Simulation summary

We ran rev-vdW-DF2 on Dy2O2IBr (P4mm) (remark: 4f moments left out) and found that its 2D magnetization M2D of a freestanding layer is 0 μB per nm². When La2CoMoO6 (P21/c) is calculated with r²SCAN+U, the net spin moment is 0.00 Bohr magnetons per atom. When NaCaC9 (P-3m1) is calculated with r²SCAN+rVV10, the calculated density is 2.13 g/cm³, the energy above the convex hull of competing phases is 31 meV/atom, the E_coh is 6.65 eV/atom and the density of states at the Fermi energy is 0.23 per eV per atom. When MnTiF7 (Imma) is calculated with r²SCAN+U, the formation energy from the elements is -3.15 eV/atom. When KZnP (P-6m2) is calculated with r²SCAN+rVV10, the calculated density is 3.14 g/cm³, the energy above the convex hull of competing phases is 8 meV/atom and the E_coh is 2.62 eV/atom. When U2OsC3 (Immm) is calculated with r²SCAN, the net spin moment is 0.00 Bohr magnetons per atom. We ran r²SCAN on CeNb5Ru4 (P4/m) and found that its formation energy from the elements is -0.23 eV/atom. We ran r²SCAN on SrZnAl2Si (I4mm) and found that its net spin moment is 0.00 Bohr magnetons per atom. We ran r²SCAN+rVV10 on RbAuBr3 (C2/m) and found that its formation energy from the elements is -0.96 eV/atom. We ran r²SCAN on Ag3VO4 (I-42d) and found that its net spin moment is 0.00 Bohr magnetons per atom. We ran r²SCAN on LiTlCaO3 (Imm2) and found that its net spin moment is 0.00 Bohr magnetons per atom. When CuWO4 (P21) is calculated with r²SCAN, the calculated Eg^dir is 1.04 eV.